{"compound": "GaAl3P4", "space_group": "P-43m", "system": "As dopant on a P site, ordered alloy", "method": "r2SCAN", "QTAIM charge of the As atom with the defect in the 0 charge state [e]": -1.78}